Relaxed structures from a DFT study of the ligand transfer F* + Si(CH3)3(NMe2) → NMe2* + SiF(CH3)3, which hands NMe2 to a top Al atom (originally bonded to 5 F) on α-AlF3(01-12) at its fivefold site

They can include metastable forms and reference structures, such as a clean host or a free molecule. Learned potentials proposed many of the starting structures, and made any amorphous part.

A slab (Al48C5F144H15NSi), relaxed in r2SCAN+rVV10 with the first 56 atoms held:
214
Lattice="13.872 0 0 0.5614 13.8607 0 0 0 27.5" pbc="T T F"
F 6.68 0.451 6
F 13.616 0.451 6.001
F 3.353 3.916 6
F 10.285 3.914 6.001
F 6.958 7.379 6.001
F 13.898 7.383 6
F 3.633 10.847 6
F 10.57 10.849 6
F 1.965 0.369 7.363
F 8.901 0.369 7.363
F 3.991 1.794 7.396
F 10.927 1.794 7.397
F 5.574 3.834 7.363
F 12.509 3.834 7.362
F 0.663 5.26 7.395
F 7.6 5.259 7.396
F 2.246 7.3 7.363
F 9.181 7.299 7.362
F 4.272 8.725 7.396
F 11.207 8.725 7.395
F 5.854 10.765 7.363
F 12.791 10.765 7.363
F 0.944 12.19 7.396
F 7.88 12.19 7.396
Al 0.153 0.141 7.579
Al 7.089 0.141 7.579
Al 3.762 3.606 7.579
Al 10.697 3.606 7.58
Al 0.434 7.072 7.579
Al 7.37 7.071 7.579
Al 4.042 10.536 7.579
Al 10.978 10.537 7.579
Al 3.605 0.18 7.966
Al 10.541 0.18 7.967
Al 0.277 3.646 7.966
Al 7.214 3.645 7.967
Al 3.886 7.111 7.966
Al 10.822 7.111 7.965
Al 0.559 10.576 7.966
Al 7.494 10.576 7.966
F 6.93 1.913 8.076
F 13.866 1.913 8.076
F 2.002 3.298 8.083
F 8.938 3.297 8.086
F 3.603 5.378 8.076
F 10.539 5.378 8.075
F 5.611 6.763 8.085
F 12.546 6.763 8.082
F 7.211 8.843 8.075
F 14.147 8.843 8.077
F 2.283 10.227 8.084
F 9.219 10.228 8.083
F 3.883 12.308 8.076
F 10.819 12.308 8.077
F 5.891 13.693 8.084
F 12.827 13.693 8.084
F 4.143 3.332 9.409
F 0.816 6.802 9.416
F 7.746 6.805 9.422
F 4.419 10.268 9.423
F 11.363 10.271 9.413
F 1.093 13.733 9.425
F 8.033 13.73 9.417
F 11.042 3.376 9.498
F 3.289 0.602 9.614
F 10.233 0.6 9.619
F 6.936 4.081 9.617
F 13.834 4.065 9.614
F 3.564 7.542 9.611
F 10.501 7.51 9.615
F 7.172 11.001 9.611
F 14.119 11.001 9.616
F 5.459 0.593 10.865
F 12.397 0.597 10.888
F 0.684 2.009 10.89
F 7.613 2.015 10.871
F 2.125 4.055 10.858
F 4.273 5.483 10.857
F 5.729 7.531 10.861
F 12.671 7.525 10.856
F 0.946 8.945 10.877
F 7.877 8.949 10.872
F 2.41 10.99 10.882
F 9.342 10.997 10.856
F 4.556 12.409 10.881
F 11.502 12.417 10.883
F 9.085 4.087 10.996
F 11.207 5.471 10.992
Al 0.275 0.275 11.142
Al 7.215 0.276 11.129
Al 3.881 3.741 11.117
Al 0.548 7.204 11.128
Al 7.48 7.208 11.136
Al 4.162 10.669 11.139
Al 11.096 10.677 11.121
Al 3.747 0.278 11.345
Al 0.414 3.742 11.346
Al 7.361 3.748 11.348
Al 10.825 3.738 11.31
Al 4.02 7.208 11.342
Al 10.953 7.211 11.342
Al 7.632 10.675 11.342
Al 10.681 0.285 11.36
Al 0.696 10.673 11.35
F 3.5 2.041 11.609
F 10.414 2.022 11.649
F 5.6 3.416 11.576
F 12.561 3.389 11.629
F 7.086 5.514 11.619
F 14.043 5.508 11.609
F 2.268 6.886 11.606
F 9.192 6.905 11.617
F 3.774 8.971 11.617
F 10.704 8.981 11.582
F 5.878 10.351 11.612
F 12.813 10.352 11.609
F 7.382 12.436 11.606
F 14.323 12.436 11.619
F 2.555 13.812 11.615
F 9.489 13.802 11.614
F 3.551 4.215 12.832
F 10.778 11.149 12.843
F 6.893 0.73 12.859
F 13.838 0.732 12.885
F 7.142 7.691 12.865
F 14.116 7.674 12.864
F 3.859 11.134 12.878
F 11.367 6.98 13.041
F 4.144 0.005 13.065
F 11.078 0.05 13.095
F 0.778 3.488 13.078
F 7.753 3.455 13.053
F 10.65 4.06 13.108
F 4.414 6.93 13.062
F 1.087 10.396 13.071
F 8.02 10.395 13.062
F 5.722 4.148 14.185
F 9.307 7.636 14.346
F 11.512 9.089 14.283
F 2.129 0.614 14.41
F 9.041 0.648 14.432
F 4.34 2.134 14.408
F 0.93 5.612 14.444
F 7.85 5.634 14.415
F 2.399 7.551 14.397
F 4.541 9.066 14.42
F 6.013 11.023 14.432
F 12.953 11.023 14.427
F 1.219 12.528 14.416
F 8.17 12.529 14.385
Al 0.378 0.4 14.527
Al 7.304 0.403 14.504
Al 4.019 3.872 14.46
Al 0.654 7.349 14.508
Al 7.575 7.369 14.506
Al 4.27 10.805 14.524
Al 11.205 10.798 14.477
F 11.159 2.123 14.722
F 12.71 4.1 14.673
Al 7.42 3.869 14.831
Al 11.078 7.393 14.826
Al 3.896 0.393 14.902
Al 10.799 0.363 14.943
Al 0.618 3.842 14.915
Al 4.158 7.31 14.904
Al 0.842 10.786 14.914
Al 7.788 10.792 14.903
F 2.408 3.489 14.982
Al 10.94 3.894 15.019
F 5.69 0.051 15.098
F 12.623 0.085 15.137
F 0.284 2.039 15.141
F 7.127 2.056 15.067
F 3.875 5.498 15.118
F 10.705 5.664 15.05
F 5.955 7.035 15.102
F 12.888 7.058 15.074
F 0.547 8.987 15.136
F 7.447 9.002 15.145
F 2.642 10.486 15.1
F 9.587 10.452 15.069
F 11.062 12.424 15.057
F 4.142 12.451 15.13
F 9.165 3.617 15.164
F 6.861 4.218 16.37
F 10.805 7.926 16.392
F 3.599 0.818 16.483
F 3.847 7.712 16.488
F 0.558 11.2 16.501
F 7.53 11.229 16.487
F 10.398 0.48 16.565
F 0.651 4.198 16.55
H 8.781 5.877 16.699
H 12.824 5.32 16.794
H 12.915 2.722 17.03
H 8.543 2.167 17.079
N 11.188 3.971 17.09
H 11.35 6.088 17.409
H 11.403 1.881 17.457
C 11.976 5.203 17.453
C 11.98 2.791 17.575
C 8.829 5.701 17.772
C 8.693 2.541 18.086
H 7.806 5.659 18.145
Si 9.695 4.099 18.19
H 9.339 6.55 18.229
H 7.71 2.737 18.52
H 12.373 5.089 18.462
H 12.236 2.93 18.627
H 9.174 1.748 18.661
C 10.256 4.247 19.966
H 10.841 5.14 20.18
H 10.801 3.374 20.328
H 9.341 4.314 20.563

A slab (Al48C5F144H15NSi), relaxed in r2SCAN+rVV10 with the first 56 atoms held:
214
Lattice="13.872 0 0 0.5614 13.8607 0 0 0 27.5" pbc="T T F"
F 6.68 0.451 6
F 13.616 0.451 6.001
F 3.353 3.916 6
F 10.285 3.914 6.001
F 6.958 7.379 6.001
F 13.898 7.383 6
F 3.633 10.847 6
F 10.57 10.849 6
F 1.965 0.369 7.363
F 8.901 0.369 7.363
F 3.991 1.794 7.396
F 10.927 1.794 7.397
F 5.574 3.834 7.363
F 12.509 3.834 7.362
F 0.663 5.26 7.395
F 7.6 5.259 7.396
F 2.246 7.3 7.363
F 9.181 7.299 7.362
F 4.272 8.725 7.396
F 11.207 8.725 7.395
F 5.854 10.765 7.363
F 12.791 10.765 7.363
F 0.944 12.19 7.396
F 7.88 12.19 7.396
Al 0.153 0.141 7.579
Al 7.089 0.141 7.579
Al 3.762 3.606 7.579
Al 10.697 3.606 7.58
Al 0.434 7.072 7.579
Al 7.37 7.071 7.579
Al 4.042 10.536 7.579
Al 10.978 10.537 7.579
Al 3.605 0.18 7.966
Al 10.541 0.18 7.967
Al 0.277 3.646 7.966
Al 7.214 3.645 7.967
Al 3.886 7.111 7.966
Al 10.822 7.111 7.965
Al 0.559 10.576 7.966
Al 7.494 10.576 7.966
F 6.93 1.913 8.076
F 13.866 1.913 8.076
F 2.002 3.298 8.083
F 8.938 3.297 8.086
F 3.603 5.378 8.076
F 10.539 5.378 8.075
F 5.611 6.763 8.085
F 12.546 6.763 8.082
F 7.211 8.843 8.075
F 14.147 8.843 8.077
F 2.283 10.227 8.084
F 9.219 10.228 8.083
F 3.883 12.308 8.076
F 10.819 12.308 8.077
F 5.891 13.693 8.084
F 12.827 13.693 8.084
F 4.137 3.334 9.412
F 0.816 6.8 9.415
F 7.745 6.804 9.421
F 4.422 10.267 9.423
F 11.366 10.267 9.41
F 1.094 13.734 9.427
F 8.032 13.731 9.42
F 11.035 3.371 9.497
F 3.298 0.602 9.616
F 10.238 0.601 9.62
F 6.933 4.083 9.615
F 13.841 4.064 9.616
F 3.566 7.542 9.612
F 10.5 7.51 9.614
F 7.172 11.005 9.61
F 14.121 11.006 9.615
F 5.466 0.598 10.883
F 12.402 0.595 10.901
F 0.692 2.009 10.889
F 7.609 2.016 10.867
F 2.122 4.057 10.874
F 4.269 5.482 10.862
F 5.73 7.534 10.862
F 12.67 7.52 10.86
F 0.949 8.946 10.867
F 7.878 8.95 10.865
F 2.415 10.992 10.88
F 9.345 10.995 10.851
F 4.565 12.409 10.881
F 11.506 12.414 10.877
F 9.08 4.082 11.016
F 11.204 5.465 10.973
Al 0.282 0.276 11.144
Al 7.221 0.277 11.135
Al 3.875 3.741 11.121
Al 0.549 7.204 11.125
Al 7.48 7.211 11.134
Al 4.166 10.67 11.138
Al 11.1 10.673 11.117
Al 3.753 0.277 11.349
Al 7.35 3.749 11.343
Al 10.826 3.735 11.308
Al 4.021 7.209 11.343
Al 10.951 7.202 11.34
Al 0.701 10.673 11.348
Al 7.635 10.676 11.339
Al 10.685 0.28 11.361
Al 0.412 3.74 11.354
F 3.496 2.04 11.613
F 5.589 3.419 11.575
F 12.562 3.38 11.616
F 7.08 5.517 11.613
F 14.041 5.508 11.611
F 2.269 6.886 11.605
F 9.19 6.902 11.614
F 3.776 8.972 11.618
F 10.707 8.973 11.581
F 5.882 10.35 11.611
F 12.818 10.35 11.606
F 7.386 12.438 11.61
F 14.329 12.436 11.623
F 2.563 13.807 11.615
F 9.493 13.801 11.614
F 10.417 2.019 11.656
F 3.55 4.211 12.844
F 10.783 11.146 12.834
F 6.933 0.736 12.877
F 13.861 0.745 12.886
F 7.154 7.701 12.865
F 14.123 7.687 12.854
F 3.867 11.137 12.877
F 7.685 3.444 13.046
F 11.346 6.932 13.042
F 4.158 0.005 13.068
F 11.054 0.029 13.098
F 0.75 3.477 13.096
F 10.69 4.074 13.104
F 4.423 6.926 13.061
F 1.099 10.395 13.067
F 8.024 10.392 13.057
F 11.523 9.064 14.208
F 5.699 4.148 14.273
F 2.151 0.634 14.402
F 4.326 2.138 14.413
F 0.935 5.606 14.393
F 7.827 5.635 14.372
F 2.411 7.555 14.382
F 9.318 7.596 14.394
F 4.555 9.066 14.408
F 6.023 11.024 14.443
F 12.965 11.004 14.426
F 1.26 12.528 14.412
F 8.17 12.526 14.375
Al 0.41 0.407 14.525
Al 7.313 0.405 14.529
Al 3.988 3.874 14.479
Al 0.671 7.345 14.493
Al 7.576 7.366 14.507
Al 4.28 10.805 14.522
Al 11.217 10.762 14.461
F 9.052 0.62 14.578
F 11.141 2.08 14.698
F 12.685 4.063 14.747
Al 7.41 3.88 14.831
Al 11.106 7.377 14.823
Al 3.905 0.394 14.905
Al 0.597 3.856 14.942
Al 4.161 7.315 14.9
Al 0.857 10.784 14.911
Al 7.802 10.788 14.896
Al 10.842 0.311 14.956
F 2.386 3.49 15.016
F 9.152 3.629 15.017
Al 10.913 3.852 15.019
F 12.908 7.041 15.037
F 9.597 10.42 15.05
F 11.064 12.385 15.046
F 5.697 0.054 15.109
F 12.66 0.053 15.086
F 7.128 2.064 15.1
F 3.848 5.508 15.123
F 10.773 5.642 15.139
F 5.955 7.034 15.107
F 0.56 8.98 15.133
F 7.453 9 15.14
F 2.656 10.477 15.101
F 4.147 12.453 15.127
F 0.297 2.037 15.188
F 6.998 4.278 16.406
F 10.907 8.001 16.364
F 3.608 0.813 16.488
F 0.626 4.334 16.547
F 3.846 7.73 16.481
F 0.575 11.205 16.495
F 7.564 11.226 16.484
F 10.638 0.378 16.615
H 8.994 6.089 16.675
H 9.447 2.032 16.848
H 12.123 1.936 17.019
N 10.847 3.645 17.101
H 12.792 6.067 17.091
H 12.945 3.464 17.428
C 9.617 2.87 17.509
H 8.745 3.519 17.503
C 12.047 2.871 17.564
C 9.198 6.101 17.744
C 12.36 6.055 18.086
H 9.325 7.14 18.051
Si 10.745 5.15 18.187
H 8.326 5.684 18.248
H 12.215 7.089 18.403
H 9.768 2.464 18.508
H 11.938 2.615 18.619
H 13.091 5.584 18.747
C 10.533 4.606 19.962
H 9.582 4.112 20.163
H 11.342 3.976 20.332
H 10.55 5.523 20.56

A slab (Al48C5F144H15NSi), relaxed in r2SCAN+rVV10 with the first 56 atoms held:
214
Lattice="13.872 0 0 0.5614 13.8607 0 0 0 27.5" pbc="T T F"
F 6.68 0.451 6
F 13.616 0.451 6.001
F 3.353 3.916 6
F 10.285 3.914 6.001
F 6.958 7.379 6.001
F 13.898 7.383 6
F 3.633 10.847 6
F 10.57 10.849 6
F 1.965 0.369 7.363
F 8.901 0.369 7.363
F 3.991 1.794 7.396
F 10.927 1.794 7.397
F 5.574 3.834 7.363
F 12.509 3.834 7.362
F 0.663 5.26 7.395
F 7.6 5.259 7.396
F 2.246 7.3 7.363
F 9.181 7.299 7.362
F 4.272 8.725 7.396
F 11.207 8.725 7.395
F 5.854 10.765 7.363
F 12.791 10.765 7.363
F 0.944 12.19 7.396
F 7.88 12.19 7.396
Al 0.153 0.141 7.579
Al 7.089 0.141 7.579
Al 3.762 3.606 7.579
Al 10.697 3.606 7.58
Al 0.434 7.072 7.579
Al 7.37 7.071 7.579
Al 4.042 10.536 7.579
Al 10.978 10.537 7.579
Al 3.605 0.18 7.966
Al 10.541 0.18 7.967
Al 0.277 3.646 7.966
Al 7.214 3.645 7.967
Al 3.886 7.111 7.966
Al 10.822 7.111 7.965
Al 0.559 10.576 7.966
Al 7.494 10.576 7.966
F 6.93 1.913 8.076
F 13.866 1.913 8.076
F 2.002 3.298 8.083
F 8.938 3.297 8.086
F 3.603 5.378 8.076
F 10.539 5.378 8.075
F 5.611 6.763 8.085
F 12.546 6.763 8.082
F 7.211 8.843 8.075
F 14.147 8.843 8.077
F 2.283 10.227 8.084
F 9.219 10.228 8.083
F 3.883 12.308 8.076
F 10.819 12.308 8.077
F 5.891 13.693 8.084
F 12.827 13.693 8.084
F 4.143 3.332 9.41
F 0.816 6.802 9.417
F 7.746 6.804 9.422
F 4.419 10.268 9.423
F 11.363 10.271 9.413
F 1.094 13.733 9.425
F 8.034 13.73 9.418
F 11.043 3.376 9.498
F 3.289 0.602 9.615
F 10.233 0.6 9.619
F 6.936 4.081 9.617
F 13.835 4.065 9.614
F 3.565 7.541 9.612
F 10.502 7.51 9.615
F 7.172 11.001 9.611
F 14.119 11.001 9.616
F 5.46 0.593 10.865
F 12.398 0.596 10.887
F 0.684 2.009 10.889
F 7.613 2.015 10.871
F 2.126 4.055 10.858
F 4.273 5.483 10.858
F 5.729 7.53 10.862
F 12.672 7.526 10.857
F 0.946 8.945 10.878
F 7.877 8.948 10.871
F 2.41 10.989 10.882
F 9.342 10.997 10.855
F 4.556 12.408 10.881
F 11.502 12.417 10.883
F 9.085 4.087 10.996
F 11.207 5.471 10.993
Al 0.276 0.276 11.141
Al 7.215 0.276 11.129
Al 3.881 3.741 11.117
Al 0.549 7.204 11.129
Al 7.48 7.208 11.135
Al 4.162 10.669 11.139
Al 11.096 10.677 11.121
Al 3.748 0.278 11.346
Al 0.414 3.742 11.346
Al 7.361 3.747 11.348
Al 10.825 3.738 11.309
Al 4.021 7.208 11.343
Al 10.953 7.211 11.342
Al 7.632 10.675 11.342
Al 10.682 0.285 11.36
Al 0.696 10.673 11.35
F 3.5 2.041 11.609
F 10.415 2.022 11.649
F 5.6 3.416 11.576
F 12.562 3.389 11.629
F 7.087 5.513 11.619
F 14.043 5.508 11.609
F 2.268 6.886 11.607
F 9.193 6.905 11.616
F 3.775 8.971 11.617
F 10.704 8.981 11.583
F 5.878 10.351 11.612
F 12.813 10.352 11.61
F 7.383 12.436 11.607
F 14.324 12.436 11.619
F 2.556 13.812 11.616
F 9.489 13.802 11.615
F 3.551 4.215 12.832
F 10.777 11.149 12.844
F 6.894 0.73 12.86
F 13.838 0.733 12.884
F 7.143 7.69 12.864
F 14.118 7.673 12.866
F 3.858 11.133 12.878
F 11.368 6.982 13.043
F 4.144 0.004 13.066
F 11.079 0.05 13.094
F 0.779 3.488 13.078
F 7.754 3.453 13.053
F 10.649 4.059 13.107
F 4.412 6.93 13.064
F 1.086 10.396 13.072
F 8.022 10.394 13.062
F 5.722 4.147 14.185
F 9.308 7.637 14.347
F 11.511 9.09 14.288
F 2.131 0.614 14.412
F 9.042 0.648 14.434
F 4.339 2.133 14.408
F 0.929 5.611 14.446
F 7.853 5.634 14.413
F 2.4 7.549 14.408
F 4.54 9.066 14.424
F 6.013 11.022 14.427
F 12.952 11.024 14.428
F 1.219 12.528 14.415
F 8.171 12.528 14.387
Al 0.379 0.4 14.526
Al 7.305 0.403 14.505
Al 4.019 3.871 14.46
Al 0.654 7.349 14.51
Al 7.576 7.368 14.505
Al 4.269 10.805 14.524
Al 11.203 10.799 14.478
F 11.16 2.123 14.718
F 12.709 4.1 14.672
Al 7.42 3.868 14.83
Al 11.079 7.393 14.827
Al 3.897 0.393 14.903
Al 10.801 0.364 14.942
Al 0.618 3.842 14.916
Al 4.16 7.308 14.907
Al 0.84 10.787 14.915
Al 7.786 10.791 14.902
F 2.407 3.49 14.983
Al 10.939 3.893 15.017
F 10.704 5.663 15.048
F 5.691 0.05 15.098
F 12.624 0.084 15.136
F 0.286 2.039 15.139
F 7.127 2.056 15.069
F 3.876 5.496 15.12
F 5.956 7.032 15.1
F 12.888 7.058 15.076
F 0.546 8.988 15.137
F 7.446 9.001 15.144
F 2.641 10.487 15.101
F 9.585 10.453 15.071
F 11.061 12.426 15.056
F 4.142 12.451 15.131
F 9.165 3.615 15.163
F 6.862 4.219 16.37
F 10.806 7.92 16.396
F 3.605 0.817 16.485
F 3.864 7.708 16.496
F 0.557 11.204 16.502
F 7.519 11.224 16.486
F 10.406 0.479 16.566
F 0.646 4.195 16.552
H 8.807 5.894 16.701
H 12.821 5.318 16.796
H 12.891 2.691 16.996
H 8.58 2.148 17.075
N 11.185 3.969 17.09
H 11.343 6.086 17.402
H 11.385 1.885 17.493
C 11.971 5.203 17.452
C 11.977 2.789 17.573
C 8.826 5.701 17.773
C 8.687 2.542 18.081
H 7.793 5.652 18.117
Si 9.691 4.098 18.189
H 9.322 6.545 18.254
H 7.687 2.748 18.468
H 12.363 5.093 18.462
H 12.274 2.947 18.61
H 9.14 1.758 18.69
C 10.26 4.246 19.963
H 10.83 5.151 20.173
H 10.825 3.383 20.317
H 9.349 4.295 20.568

A slab (Al48C2F143H6N), relaxed in r2SCAN+rVV10 with the first 56 atoms held:
200
Lattice="13.872 0 0 0.5614 13.8607 0 0 0 27.5" pbc="T T F"
F 6.68 0.451 6
F 13.616 0.451 6.001
F 3.353 3.916 6
F 10.285 3.914 6.001
F 6.958 7.379 6.001
F 13.898 7.383 6
F 3.633 10.847 6
F 10.57 10.849 6
F 1.965 0.369 7.363
F 8.901 0.369 7.363
F 3.991 1.794 7.396
F 10.927 1.794 7.397
F 5.574 3.834 7.363
F 12.509 3.834 7.362
F 0.663 5.26 7.395
F 7.6 5.259 7.396
F 2.246 7.3 7.363
F 9.181 7.299 7.362
F 4.272 8.725 7.396
F 11.207 8.725 7.395
F 5.854 10.765 7.363
F 12.791 10.765 7.363
F 0.944 12.19 7.396
F 7.88 12.19 7.396
Al 0.153 0.141 7.579
Al 7.089 0.141 7.579
Al 3.762 3.606 7.579
Al 10.697 3.606 7.58
Al 0.434 7.072 7.579
Al 7.37 7.071 7.579
Al 4.042 10.536 7.579
Al 10.978 10.537 7.579
Al 3.605 0.18 7.966
Al 10.541 0.18 7.967
Al 0.277 3.646 7.966
Al 7.214 3.645 7.967
Al 3.886 7.111 7.966
Al 10.822 7.111 7.965
Al 0.559 10.576 7.966
Al 7.494 10.576 7.966
F 6.93 1.913 8.076
F 13.866 1.913 8.076
F 2.002 3.298 8.083
F 8.938 3.297 8.086
F 3.603 5.378 8.076
F 10.539 5.378 8.075
F 5.611 6.763 8.085
F 12.546 6.763 8.082
F 7.211 8.843 8.075
F 14.147 8.843 8.077
F 2.283 10.227 8.084
F 9.219 10.228 8.083
F 3.883 12.308 8.076
F 10.819 12.308 8.077
F 5.891 13.693 8.084
F 12.827 13.693 8.084
F 4.137 3.337 9.415
F 0.812 6.808 9.423
F 7.745 6.813 9.424
F 4.422 10.274 9.425
F 11.355 10.256 9.417
F 1.104 13.726 9.42
F 8.026 13.731 9.427
F 11.041 3.363 9.491
F 3.304 0.601 9.62
F 10.197 0.63 9.589
F 6.93 4.078 9.615
F 13.849 4.062 9.615
F 3.57 7.542 9.613
F 10.513 7.513 9.622
F 7.183 11.008 9.615
F 14.115 11.001 9.616
F 12.399 0.577 10.846
F 11.49 12.397 10.814
F 5.472 0.605 10.918
F 0.69 1.997 10.886
F 7.61 2.011 10.875
F 2.132 4.062 10.865
F 4.271 5.489 10.875
F 5.731 7.541 10.874
F 12.67 7.529 10.874
F 0.944 8.949 10.884
F 7.88 8.958 10.878
F 2.409 10.998 10.878
F 9.347 11.001 10.885
F 4.561 12.416 10.883
F 9.077 4.056 10.992
F 11.21 5.471 10.97
Al 0.283 0.273 11.133
Al 7.222 0.281 11.145
Al 3.877 3.746 11.131
Al 0.545 7.202 11.141
Al 7.483 7.214 11.143
Al 4.162 10.676 11.14
Al 11.097 10.663 11.131
Al 10.68 0.266 11.259
Al 10.831 3.732 11.297
Al 4.02 7.215 11.35
Al 0.698 10.673 11.349
Al 7.631 10.68 11.349
Al 3.749 0.284 11.356
Al 0.423 3.738 11.355
Al 7.349 3.752 11.351
Al 10.957 7.201 11.368
F 3.49 2.041 11.615
F 10.444 1.98 11.646
F 5.587 3.418 11.571
F 12.573 3.369 11.604
F 7.084 5.521 11.609
F 14.042 5.504 11.613
F 2.267 6.894 11.611
F 9.195 6.905 11.621
F 3.772 8.982 11.615
F 10.706 8.982 11.61
F 5.879 10.361 11.618
F 12.812 10.362 11.616
F 7.385 12.445 11.622
F 14.32 12.439 11.614
F 2.555 13.81 11.626
F 9.505 13.788 11.594
F 7.018 0.742 12.91
F 13.795 0.718 12.886
F 3.578 4.211 12.864
F 7.163 7.707 12.874
F 14.113 7.684 12.873
F 3.851 11.147 12.877
F 10.802 11.166 12.884
F 10.649 4.07 13.033
F 11.627 13.714 12.974
F 4.163 0.002 13.07
F 0.842 3.451 13.061
F 7.633 3.455 13.056
F 4.407 6.95 13.071
F 11.358 6.989 13.076
F 1.085 10.421 13.075
F 8.032 10.415 13.073
F 2.138 0.618 14.363
F 11.199 1.975 14.362
F 4.284 2.14 14.405
F 12.714 4.025 14.447
F 5.703 4.118 14.415
F 0.946 5.613 14.36
F 7.831 5.642 14.387
F 2.389 7.58 14.423
F 9.318 7.607 14.416
F 4.539 9.089 14.411
F 11.496 9.081 14.411
F 6.011 11.046 14.419
F 12.942 11.062 14.412
F 1.201 12.551 14.443
F 8.196 12.56 14.379
Al 0.404 0.423 14.52
Al 3.976 3.886 14.516
Al 0.646 7.338 14.52
Al 7.583 7.371 14.52
Al 4.264 10.819 14.524
Al 11.214 10.791 14.524
Al 7.316 0.419 14.579
Al 10.89 0.313 14.651
F 9.126 0.591 14.793
Al 3.892 0.403 14.899
F 9.185 3.541 14.928
Al 0.558 3.88 14.908
Al 7.471 3.888 14.883
Al 4.152 7.334 14.915
Al 11.087 7.301 14.917
Al 0.837 10.782 14.919
Al 7.775 10.809 14.901
Al 10.979 3.775 14.979
F 5.689 0.063 15.11
F 12.595 0.085 15.143
F 0.302 2.036 15.147
F 7.156 2.052 15.144
F 2.366 3.537 15.072
F 3.84 5.537 15.123
F 10.755 5.572 15.083
F 12.905 7.022 15.113
F 5.954 7.062 15.105
F 0.519 8.998 15.12
F 7.464 9.026 15.141
F 2.633 10.503 15.106
F 9.591 10.536 15.108
F 4.137 12.462 15.129
F 11.128 12.494 15.195
F 3.57 0.816 16.476
F 0.413 4.343 16.497
F 7.161 4.294 16.469
F 3.859 7.766 16.493
F 10.808 7.802 16.482
F 0.516 11.21 16.494
F 7.514 11.29 16.472
N 11.067 3.289 16.729
H 12.651 1.897 16.813
H 9.513 4.662 17.184
C 12.044 2.52 17.469
C 10.297 4.088 17.675
H 12.743 3.15 18.035
H 11.551 1.856 18.196
H 10.936 4.794 18.227
H 9.802 3.448 18.419
